bare a-HfO2, O atom (in C2H5O; bonded to C, and to Hf of the surface; accepting an H bond from O) of reacted EtOH (split into C2H5O (on Hf) and H (on O)), coverage 0.84 per nm²
functional: PBEsol ΔSCF on r²SCAN+rVV10 geometries
remark: its lab check passed, but had no case like this; one small patch, and a learned potential made the glass; other products may be lower
binding energy Eb of the oxygen 1s level with respect to the vacuum level of the surface without adsorbates (calibrated to one measured line): 536.54 eV
O 1s core-level shift with respect to the substrate line: 0.77 eV